DFT results

Calculations on the point defect Ir_Cd in zincblende cadmium sulphide with r2SCAN yield a distance from the Ir atom to its nearest neighbour, S (charge 0) of 2.39 Å and a displacement of the Ir atom from the lattice site (charge 0) of 0.04 Å.